Q: What does hybrid DFT (HSE06) give for tetragonal ZnGa2SiAs4 [I-42m, #121]?
A: The mean atomic volume is 22.3 Å^3/atom.